{"formula": "cadmium telluride (CdTe)", "case": "chromium at the cadmium position (CrCd), total magnetization (μB): 4 for q = 0, 5 for q = -1", "xc": "DFT-HSE06", "remark": "the carrier changes its orbital on the way; such barriers missed their lab check, and real ones can be far lower", "ΔEb for electron capture, q = 0 (classical, from potential energy curves along the configuration coordinate) [eV]": 0.00, "ΔEb for e⁻ capture (Marcus), initial charge state 0 [eV]": 0.00, "Marcus barrier for hole capture in charge state -1 [eV]": 2.03}
{"formula": "monoclinic HfO2", "sg": "P21/c", "case": "Nb on Hf's site next to interstitial H, net spin 0 μB at charge 0 and 1 μB at charge -1", "xc": "DD-r2SCAN", "remark": "such values missed their lab check", "full width at half maximum of the emission band at 0 K for electron capture at charge 0 [eV]": 0.54}
{"formula": "α-cristobalite SiO2(101) with 4.9 single silanols per nm²", "case": "reaction O-WCl4* + BEt3 → O-WEtCl3* + BEt2Cl (ligand swap with a co-reactant; following O-H* + WCl5 → O-WCl4* + HCl; the grafted W is bonded to one O and one OH of the surface), 1.63 nm² cell", "xc": "r2SCAN+rVV10", "remark": "the reference surface relaxed to a lower form", "zero-point correction to Ea from the adsorbed state [eV]": -0.05, "ZPE contribution to the saddle-point energy relative to the separated reactants [eV]": -0.05, "ΔZPE_ads before reaction [eV]": 0.00, "ZPE contribution to the overall reaction energy, with reactants and products both at infinite separation [eV]": -0.03}
{"formula": "cubic boron nitride", "case": "defect pair of a vacant boron site and carbon at the boron position (VB–CB), charge -1, spin 1/2, about Cs symmetry, nucleus: B with 4 N at 1.52 to 1.59 Å, 1.52 Å from the atom with the most spin, mean of 2 alike", "xc": "DFT-HSE06", "remark": "in a test radical the isotropic part was over 25% off the all-electron value", "A(¹¹B) principal value (smallest in magnitude) [MHz]": -12.6, "principal ¹¹B hyperfine coupling constant with the second-largest absolute value [MHz]": -21.3, "largest-magnitude principal value of the ¹¹B hyperfine tensor [MHz]": -22.0, "part of the ¹¹B hyperfine constant a_iso due to core-electron spin polarization [MHz]": 1.98}
{"formula": "initially bare NbN(100), after replacing 1.3 N per nm² by 3 F each", "case": "0.78 nm² cell", "xc": "r2SCAN+rVV10", "surface work function [eV]": 5.07, "change in work function from the unmodified surface [eV]": 1.90}
{"formula": "C_O-H complex near the a-HfO2/a-In3GaZn2O8 interface", "case": "depth in a-In3GaZn2O8 = 0.5 Å, relative to interface 1", "xc": "DFT-r2SCAN", "remark": "one site in one model; not checked against measurements", "detachment energy of hydrogen as a free atom, with the charge state staying at -1 [eV]": 4.07}
{"formula": "gaseous n-C3F7OCH3", "case": "name: heptafluoropropyl methyl ether", "xc": "G0W0@ωB97X-D3(BJ)//ωB97X-D3(BJ)", "remark": "not checked against measurements", "ionization energy of occupied level 12, counted from the highest, degenerate levels grouped [eV]": 20.3, "ionization energy of occupied level 13, counted from the highest, degenerate levels grouped [eV]": 21.1, "ionization energy of occupied level 14, counted from the highest, degenerate levels grouped [eV]": 21.3, "ionization energy of occupied level 15, counted from the highest, degenerate levels grouped [eV]": 22.5, "ionization energy of occupied level 16, counted from the highest, degenerate levels grouped [eV]": 23.5, "ionization energy of occupied level 17, counted from the highest, degenerate levels grouped [eV]": 25.0}
{"formula": "amorphous Ta3N5 network", "case": "reaction Ta-N + NH3 → Ta-NH2 + H-N of one molecule with one Ta-N bond, for one 2.06 Å bond chosen as representative, with 5 N around the Ta under attack and 4 Ta around the leaving N, at 100°, 112° and 134° to the bond", "xc": "transition-state theory on r2SCAN+rVV10", "remark": "not checked against measurements; a learned potential made the glass; other bonds change too; includes the molecule's move from another atom, where it may react more easily; the attacked bond doesn't fully break; no tunnelling or back reaction", "lg A at 25 °C (prefactor A in s⁻¹, incl. ZPVE contribution)": 15.5, "lg A at 400 °C (prefactor A in s⁻¹, incl. ZPVE contribution)": 14.1, "lg A at 900 °C (prefactor A in s⁻¹, incl. ZPVE contribution)": 13.6}
{"formula": "NiSi2", "sg": "Fm-3m", "case": "Ge on Ni's site", "xc": "PBEsol on r2SCAN geometries", "remark": "not checked against measurements", "solution energy of Ge relative to bulk Ge and bulk Ni [eV]": 3.86}
{"formula": "tungsten diffusion along the CSL heterointerface of Mo(110) and Ta-terminated TaN(0001) in the WC structure", "case": "15:14 lattice match, 0.4° rotation, strains of 1.4% and -0.7% in TaN", "xc": "DFT-PBEsol", "remark": "the same calculation in r2SCAN missed its lab check; an idealized interface", "energy of substitutional W above the most favourable W configuration there [eV]": 0.00, "E(W_Mo + V_Mo pair) − E(most stable W state there) [eV]": 2.85}
{"formula": "one B atom on free-standing monolayer h-BN with a six-atom pore (one ring) whose 6 edge atoms are each terminated by one H", "xc": "rev-vdW-DF2 on r2SCAN+rVV10 geometries", "remark": "r2SCAN+rVV10 missed the one such barrier measured; bonds of the sheet break open; a trap on the path costs more to leave; changing places with one of the sheet's atoms may be far easier; partly strain, at r2SCAN+rVV10's lattice constant", "penetration barrier through the sheet from the landing site [eV]": 0.96}
{"formula": "amorphous oxide with a metal composition of In:Ga:Zn = 3:2:1", "case": "O atom (bonded to 2 In and 1 Ga; 2.44 Å from the defect) at an O vacancy holding two H (charge 0; as two H on metals; the missing O was bonded to 1 In, 1 Ga and 1 Zn; nearest metals Ga at 1.8 Å, Zn at 1.9 Å, In at 2.2 Å, Ga at 3.2 Å and Ga at 3.5 Å)", "xc": "HSE06 on r2SCAN geometries", "remark": "such values missed their lab check; a learned potential made the glass", "¹⁷O QCC (C_Q) [MHz]": 4.98}
{"formula": "fluorinated rutile SnO2(110), with 9.3 F per nm²", "case": "ligand transfer F* + Si(CH3)4 → CH3* + SiF(CH3)3, which hands CH3 to a top Sn atom (originally bonded to 5 O and 1 F), 1.29 nm² cell", "xc": "r2SCAN+rVV10", "remark": "sensitive to the slab's thickness; the product has a lower form", "length of the newly formed C-Sn bond in the product [Å]": 2.14}
{"formula": "the gas-phase dissociation LaEt2(NH2)⁻ → LaEt2 + NH2⁻", "xc": "ωB97M-V//ωB97X-D3(BJ)", "remark": "not checked against measurements", "dissociation energy (T = 0 K) [eV]": 3.69}
{"formula": "cubic zinc-blende AlN with 8.33% of the cations substituted by Li and 16.7% by Ti", "case": "fully relaxed, single Al36Ti8Li4N48 SQS", "xc": "HSE06 on r2SCAN+rVV10 geometries", "remark": "this method missed its lab check", "calculated bandgap energy (counting any defect levels) [eV]": 1.18}
{"formula": "fluorinated bixbyite In2O3(111), with 3.4 bridging F per nm²", "case": "recoil ejection of O from the surface, kick 25° from the outward normal at a random open azimuth to the O atom, which has 3 O-In bonds to the surface and lies 0.63 Å below the highest atom, 1.78 nm² cell at 0 K, one trajectory after a recoil of 7.707 eV", "xc": "r2SCAN molecular dynamics", "largest force drawing O back toward the surface [eV/Å]": 4.13, "oxygen height increase Δh at peak force [Å]": 1.22, "off-normal flight angle at the point of O escape [degrees]": 59, "lateral kinetic energy of the O atom as it clears the surface [eV]": 0.76, "slab kinetic energy at the moment of O escape [eV]": 0.53, "largest displacement of any substrate atom when the oxygen atom breaks free of the surface [Å]": 0.35}
{"formula": "vanadium aluminum carbide (V2AlC)", "sg": "P63/mmc", "case": "tungsten interstitial defect (W_i)", "xc": "RPBE on r2SCAN geometries", "remark": "not checked against measurements; it pushes an atom of Al off its site", "heat of solution of W from bulk tungsten [eV]": 4.51}
{"formula": "perovskite NaTaO3", "case": "(111) film at +2% biaxial strain, space group P21/c", "xc": "HSE06 on r2SCAN+rVV10 geometries", "remark": "not checked against measurements", "calculated bandgap energy [eV]": 4.11}
{"formula": "buckled-dimer Si0.5Ge0.5(100)p(2×2) surface without adsorbates", "case": "N atom (in C2H6N; bonded to 2 C, and to Si of the surface) of reacted HfCp(NMe2)3 (split into C9H17HfN2 (on Ge) and C2H6N (on Si)), θ = 0.82 nm⁻²", "xc": "r2SCAN ΔSCF on r2SCAN+rVV10 geometries", "remark": "not checked against measurements; one random arrangement of the alloy; other products may be lower", "core-level N 1s binding-energy shift relative to N bonded to 2 C and Hf in gaseous HfCp(NMe2)3, a mean over 3 such atoms [eV]": 0.18, "initial state contribution to the N 1s XPS shift relative to N bonded to 2 C and Hf in HfCp(NMe2)3 vapour, mean of 3 such atoms [eV]": 1.64, "screening contribution to the N 1s binding-energy shift relative to N bonded to 2 C and Hf in cyclopentadienyltris(dimethylamido)hafnium vapour, averaged over 3 such atoms [eV]": -1.46}
{"formula": "reaction Ru(Me-amd)2(CO)2* → Ru(Me-amd)2(CO)* + CO* on Ru(0001) precovered with 1.3 Me-amd per nm²", "case": "1.59 nm² cell, Me-amd: N,N'-dimethylacetamidinate", "xc": "optB88-vdW//rev-vdW-DF2", "remark": "the same calculation in rev-vdW-DF2 missed its lab check on clean surfaces' barriers; the search may have missed a lower arrangement of the layer; the clean surface was searched harder than the layer", "ΔEa,app (covered − clean), with gas-phase reference states [eV]": 0.20}
{"formula": "Sr/Nb co-doped orthorhombic Pbcn HfO2 with 3.12% Sr and 6.25% Nb on the cation sites", "case": "fully relaxed, single Hf29Nb2SrO64 SQS", "xc": "r2SCAN+rVV10", "effective coordination number of oxygen": 2.8, "average length of bonds to O [Å]": 2.074}
{"formula": "aqueous cleavage of the Si-C bond of Si(OH)3-C6H5 (a cluster model of a low-k film, as made or after a plasma) by HF2⁻", "case": "with 3 extra explicit water molecules and 1 M etchant, via an associative route", "xc": "ωB97M-V/C-PCM//B3LYP-D4", "remark": "this method missed its lab check", "largest free energy barrier at 25 °C measured from the reactants or any preceding minimum [kJ mol⁻¹]": 127.2, "log₁₀(k_TST/s⁻¹) per bond (25 °C, [etchant] = 1 M)": -9.5}
{"formula": "alpha-As2Te3", "sg": "C2/m", "case": "interstitial Ag", "xc": "DD-RSH-CAM", "shortest Ag–As bond length, q = +1 [Å]": 2.69}
{"formula": "N-decorated O vacancy near the interface of amorphous SiO2 on amorphous InGaZnO4 (interface model 2)", "case": "depth in a-InGaZnO4 = 1.2 Å, relative to interface 1", "xc": "DFT-r2SCAN", "remark": "one site in one model; the defect moves or rebonds away from this site; a nearby site is lower; a lower state of another sort isn't counted; a lower structure may be missing; an unsure charge correction; its depth differs with its charge; not checked against measurements", "energy gain on capture of a free N atom (positive if bound), Fermi level at the centre of the a-InGaZnO4 gap [eV]": 3.66}
{"formula": "rhombohedral perovskite lanthanum aluminate", "case": "ruthenium interstitial defect (Ru_i)", "xc": "r2SCAN with HSE06 band edges", "remark": "a lower state may be missing; less sure for a partly filled d or f shell; r2SCAN misplaces the host's 4f levels; an unsure finite-size correction; the host's gap may be too narrow", "(4+/3+) defect level above the top of the valence band [eV]": 0.60, "(4+/3+) defect level below the bottom of the conduction band [eV]": 4.72}
{"formula": "AlN(10-10), with one OH on each top Al and one H on each top N", "case": "band of the bend of NH bonded to three Al (mixed with the Mo-O stretch of O bonded to Mo; the highest in wavenumber of 3 such; one mode per cell) at the reacting site after the step O-H* + MoO2Cl2 → O-MoO2Cl* + HCl, 0.9 nm² cell", "xc": "DFT-PBEsol", "remark": "not checked against measurements; the product may have lower forms", "per-cell infrared absorption intensity for light polarized normal to the surface [km/mol]": 6.8}
{"formula": "clean Ge(100)-p(2×2) with buckled dimers", "case": "C atom (bonded to H and 2 C; one of 5 alike) of intact adsorbed aniline, θ = 0.78 nm⁻²", "xc": "HSE06 ΔSCF on r2SCAN+rVV10 geometries", "remark": "not checked against measurements; less sure, as electrons probably drifted into a level that the hole pulls down", "C 1s XPS chemical shift vs. C bonded to H and 2 C in gaseous aniline, mean of 5 such atoms [eV]": 0.04}
{"formula": "OH-covered β-Ga2O3(010) (terminal hydroxyl density 5.8 nm⁻², bridging hydroxyl density 5.8 nm⁻²)", "case": "C atom (in C2H6GaO3; bonded to 3 H and O) of the adsorbed product of the step O-GaMe2* + O3 → O-GaMe(OOOMe)* (earlier: GaMe3 binds at O-H and loses Me as CH4), θ = 0.73 nm⁻²", "xc": "r2SCAN on r2SCAN+rVV10 geometries", "remark": "the product may have lower forms", "Q_Bader of C (ground state) [e]": 0.42, "QTAIM charge of C in the presence of the core hole, including the hole's charge [e]": -0.63, "number of electrons gained by the adsorbate on core-hole formation from Bader analysis, which overestimates the charge transfer": 0.13}
{"formula": "Σ5 (210)[001] symmetric tilt grain-boundary diffusion of interstitial N in CsCl-type NiAl", "xc": "DFT-PBEsol", "remark": "not checked against measurements", "segregation energy relative to the same defect in bulk NiAl (negative = favourable) [eV]": -1.58}
{"formula": "H2PO4⁻-induced splitting of Si(OSiH3)3-OSiH3 (SiO2 model cluster) at its Si–O bond under aqueous conditions", "case": "with 3 extra explicit water molecules and 1 M etchant, via an associative route", "xc": "r2SCAN-D4/SMD//B3LYP-D4", "remark": "this method missed its lab check", "largest free energy barrier at 25 °C measured from the reactants or any preceding minimum [kJ mol⁻¹]": 58.3, "log₁₀(k_TST/s⁻¹) per bond (25 °C, [etchant] = 1 M)": 2.6}
{"formula": "amorphous ternary oxide containing indium and gallium in a mole ratio of 2 to 1", "case": "O atom (neighbours Ga at 1.89 Å (which has 5 O), In at 2.18 Å (6 O), In at 2.24 Å (5 O), In at 2.26 Å (6 O); 3.58 Å from the defect) at an O vacancy holding one H (charge 0; as H on metal; the missing O was bonded to 2 In and 2 Ga; nearest metals In at 1.8 Å, Ga at 2.1 Å, In at 2.5 Å, Ga at 2.9 Å and In at 3.0 Å)", "xc": "HSE06 on r2SCAN geometries", "remark": "a learned potential made the glass; it may ionize in a larger cell; this form is never the stable one in HSE06", "s-projected atomic spin population (PAW sphere) [electrons]": 0.006, "p spin population ρp inside the atom's PAW sphere [electrons]": 0.046}
{"formula": "dititanium nitride (Ti2N)", "sg": "P42/mnm", "case": "bound Br–vacancy pair, with the vacancy on the Ti site,, 4 N and 5 Ti around the bromine atom", "xc": "r2SCAN+rVV10 on rescaled r2SCAN geometries", "remark": "not checked against measurements", "ZPE-uncorrected E_bind(Br_i–vacancy) with attraction taken as positive [eV]": 3.57, "energy released when the vacancy captures an interstitial Br atom (positive if exothermic, with r²SCAN zero-point correction) [eV]": 3.58}